Computed values

[r2SCAN+rVV10] cubic CuI (110)/Si (100), fit 3: shortest distance across the interface = 2.21 Å, interfacial dipole energy = -0.163 eV
[r2SCAN+rVV10] Pd (111)/Ag₂BaSnSe₄ (010): shortest distance across the interface = 2.38 Å, interfacial dipole energy = 0.233 eV
[r2SCAN+rVV10] Ccce AuSn4(010) on I4/mmm Ba2SnO4(001): shortest distance across the interface = 2.17 Å, interfacial dipole energy = 2.49 eV
[r2SCAN+rVV10] LiPd (0001)/Ba₂ZrS₄ (001): shortest distance across the interface = 2.43 Å, interfacial dipole energy = 1.78 eV
[r2SCAN+rVV10] Bi (0001)/KZnF₃ (110): shortest distance across the interface = 3.12 Å, interfacial dipole energy = 0.0304 eV
[r2SCAN+rVV10] P63/mmc Hf(10-11) on F-43m AlAs(110): shortest distance across the interface = 2.71 Å, interfacial dipole energy = -0.324 eV
[r2SCAN+rVV10] Cu₂GeTe₃ (010)/AlAs (100): shortest distance across the interface = 2.35 Å, interfacial dipole energy = -1.02 eV
[r2SCAN+rVV10] I4/mmm MoSi2(110) on Cmc21 SrBi2Ta2O9(100): shortest distance across the interface = 1.71 Å, interfacial dipole energy = -0.145 eV
[r2SCAN+rVV10] ZrGe₂ (010)/InAs (100): shortest distance across the interface = 2.63 Å, interfacial dipole energy = -1.87 eV
[r2SCAN+rVV10] TiSb₂ (101)/hexagonal CdSe (10-10): shortest distance across the interface = 2.67 Å, interfacial dipole energy = -0.604 eV
[r2SCAN+rVV10] YB₄ (100)/SrZnF₄ (112): shortest distance across the interface = 1.55 Å, interfacial dipole energy = 0.416 eV
[r2SCAN+rVV10] Fm-3m Ag(111) on R-3m RbLuSe2(10-14): shortest distance across the interface = 2.81 Å, interfacial dipole energy = 1.54 eV
[r2SCAN+rVV10] ThTe (110)/LiO (11-20): shortest distance across the interface = 2.10 Å, interfacial dipole energy = 0.297 eV
[r2SCAN+rVV10] P63/mmc TaS2(0001) on P4/ncc Sr3SiO5(101): shortest distance across the interface = 1.57 Å, interfacial dipole energy = 1.97 eV
[r2SCAN+rVV10] Al (110)/LaCuOSe (100), fit 4: shortest distance across the interface = 1.80 Å, interfacial dipole energy = 1.31 eV
[r2SCAN+rVV10] NdGa₂ (10-12)/BiSe₂ (100): shortest distance across the interface = 2.45 Å, interfacial dipole energy = -1.94 eV